crystal; case; functional; remark; H Bader charge [e]; estimated hydrogen partial volume v_H [Å^3]; maximum atomic displacement in the host (occurring for Si) [Å]
added hydrogen atom in amorphous Ta50Si20N30; in one cell, at the highest saddle of the easiest endless path, with nearby atoms Si 1.88, Ta 1.91, Ta 2.35 Å away; r2SCAN; a learned potential made the glass; -0.53; 0.4; 0.87